zinc-blende BP [F-43m], (110) surface, 9.6 Å film
functional: WC
remark: doubtful: it includes the strain energy of another functional's geometry
specific surface energy: 2.2 J/m^2

ordered Si₁.₅Ge₀.₅C [#20], (110) facet, 13.6 Å thick layer
functional: PBEsol
specific surface energy: 1.4 J/m^2

cesium hexachlorogermanate (Cs₂GeCl₆) [#225], (111) facet, 11.4 Å thick layer
functional: PET-MAD-S 1.6 (machine-learned potential)
specific surface energy: 0.1 J/m^2

CoNiSi₄ [#166], (112̄0) facet, 3.8 Å thick layer
functional: SevenNet-l3i5 (machine-learned potential)
specific surface energy: 1.5 J/m^2

rhombohedral silver antimony telluride, (112̄0) facet, 4.4 Å thick layer
functional: PET-OMAD-S (machine-learned potential)
specific surface energy: 0.3 J/m^2

CoNiGeSi [P21], (001) surface, 4.6 Å film
functional: PBE
specific surface energy: 1.1 J/m^2

GeSc₂SeTe₃ [#44], (100) facet, 5.8 Å thick layer
functional: PBE
specific surface energy: 0.1 J/m^2

MnS2 [Fd-3m], (001) surface, 9.3 Å film
functional: PET-OMat-S (machine-learned potential)
specific surface energy: 0.5 J/m^2

alpha-quartz GeO2 [P3121], (0001) surface, 7.7 Å film
functional: PBE+D3(BJ)
remark: doubtful: it includes the strain energy of another functional's geometry
specific surface energy: 0.9 J/m^2

delta′-Ti2N [I41/amd], (001) surface, 11.0 Å film
functional: r2SCAN
remark: doubtful: it includes the strain energy of another functional's geometry
specific surface energy: 2.0 J/m^2

CdHg₂S₃ [#156], (112̄0) facet, 8.3 Å thick layer
functional: PBEsol
specific surface energy: 0.3 J/m^2

Al2O3 [Pbcn], (010) surface, 7.2 Å film
functional: PBE+D3(BJ)
remark: doubtful: it includes the strain energy of another functional's geometry
specific surface energy: 2.4 J/m^2
expt.: Al2O3 (phase not stated): mean surface energy = 0.905 J/m² (face)

ordered Hf₀.₅Ti₀.₅GeSi [#22], (110) facet, 8.7 Å thick layer
functional: r2SCAN
remark: doubtful: it includes the strain energy of another functional's geometry
specific surface energy: 1.9 J/m^2

ordered SnSi₁.₅Ge₀.₅C₂ [#156], (112̄0) facet, 3.4 Å thick layer
functional: r2SCAN
remark: doubtful: it includes the strain energy of another functional's geometry
specific surface energy: 1.0 J/m^2

PbGeCSi [#156], (112̄0) facet, 3.8 Å thick layer
functional: PBEsol
specific surface energy: 0.8 J/m^2

marcasite FeS2 [Pnnm], (001) surface, 6.8 Å film
functional: PBE
remark: doubtful
specific surface energy: 1.3 J/m^2

D019 NbCo₃, (0001) facet, 8.3 Å thick layer
functional: PBEsol
remark: doubtful: it includes the strain energy of another functional's geometry
specific surface energy: 3.0 J/m^2

ordered CdS₀.₈Se₀.₂ [#160], (112̄0) facet, 8.3 Å thick layer
functional: r2SCAN
specific surface energy: 0.4 J/m^2

WTiC₂ [#187], (112̄0) facet, 7.2 Å thick layer
functional: r2SCAN
specific surface energy: 2.4 J/m^2

Au₂Cu [#164], (0001) facet, 19.8 Å thick layer
functional: SevenNet-0 (machine-learned potential)
specific surface energy: 0.5 J/m^2

cuprite-structure silver oxide, (111) facet, 10.7 Å thick layer
functional: LDA
specific surface energy: 0.7 J/m^2

FeNiB₂ [#31], (010) facet, 10.2 Å thick layer
functional: PBEsol
remark: doubtful
specific surface energy: 2.8 J/m^2

yttrium niobate (YNbO₄) [#13], (001) facet, 13.1 Å thick layer
functional: MACE-MPA-0 (machine-learned potential)
specific surface energy: 0.8 J/m^2

ordered Mg₀.₇₅Zn₀.₂₅O [#166], (112̄0) facet, 4.5 Å thick layer
functional: PBE
specific surface energy: 2.1 J/m^2

RuNiAl₆ [#187], (112̄0) facet, 6.3 Å thick layer
functional: r2SCAN
remark: doubtful: it includes the strain energy of another functional's geometry
specific surface energy: 1.4 J/m^2

bismuth arsenide (BiAs) [#12], (100) facet, 14.4 Å thick layer
functional: PBE
remark: doubtful: it includes the strain energy of another functional's geometry
specific surface energy: 0.1 J/m^2

Ti3CN2 [P-3m1], (10-10) surface, 7.8 Å film
functional: revPBE
remark: doubtful: it includes the strain energy of another functional's geometry
specific surface energy: 3.0 J/m^2

Sn3Si [I-42d], (110) surface, 11.2 Å film
functional: rev-vdW-DF2
remark: doubtful: it includes the strain energy of another functional's geometry
specific surface energy: 0.5 J/m^2

L21 MnCo₂Ge, (110) facet, 4.0 Å thick layer
functional: PBE
remark: doubtful: it includes the strain energy of another functional's geometry
specific surface energy: 2.1 J/m^2

YRu₂Si₂ [#139], (100) facet, 8.3 Å thick layer
functional: r2SCAN
remark: doubtful: it includes the strain energy of another functional's geometry
specific surface energy: 2.4 J/m^2

hcp titanium, (0001) facet, 9.2 Å thick layer
functional: PW91
remark: doubtful: it includes the strain energy of another functional's geometry
specific surface energy: 2.1 J/m^2
expt.: Ti (P63/mmc): mean surface energy = 1.7 J/m²

WC-type niobium nitride [#187], (112̄0) facet, 5.9 Å thick layer
functional: PBE
remark: doubtful: it includes the strain energy of another functional's geometry
specific surface energy: 2.9 J/m^2